formula, system, method, remark, principal ²³Na hyperfine value (smallest in size) [MHz], principal ²³Na hyperfine value (middle in size) [MHz], principal ²³Na hyperfine value (largest in size) [MHz]
AlN, "Na_{Al}, charge -1, spin 1/2, about Cs symmetry, nucleus: Na with 4 N at 2.17 to 2.22 Å, part of the defect, 2.22 Å from the atom with the most spin", HSE, the isotropic part lacks core polarization, 16.5, -20.9, -20.9